At the optPBE-vdW level, monoclinic yttrium scandium telluride YScTe<sub>4</sub> (C2/c) (remark: doubtful: it includes the strain energy of another functional's geometry) shows a ΔE<sub>mix</sub> vs. Immm ScTe<sub>2</sub> and Immm YTe<sub>2</sub> of 12.81 meV per atom.